Simulation summary

We ran DFT-r2SCAN on AuAgBr₆ (R-3) (remark: doubtful: the gap is so narrow that the bands may be inverted) and found that its hole conductivity effective mass (directional harmonic mean) is 1.119 mₑ.